First-principles data

We ran RPBE//r2SCAN+rVV10 on the reaction Hf(N2H4)2* + 4 F* → Hf vacancy + HfF4(N2H4)2(g) at a top Hf atom (originally bonded to 6 F; already out on the surface, 6.3 Å from its lattice site) on fluorinated m-HfO2(-111) with 18.3 F/nm² (with surface reconstruction, 1.31 nm² surface cell) (remark: not checked against measurements; the surface has many rebuilt forms, and lower ones may exist; the surface is metastable, as it has a lower form) and found that its ΔE_des of the etch product is 0.58 eV.
We ran RPBE//r2SCAN+rVV10 on the reaction Al(CO)* + 3 F* → Al vacancy + AlF3(CO)(g) at a top Al atom (originally bonded to 5 F) on amorphous AlF3 (a-AlF3) (lateral cell area of 1.39 nm²) (remark: not checked against measurements; a state may be metastable; one site of one small amorphous model) and found that its ΔE_des of the etch product is 1.89 eV.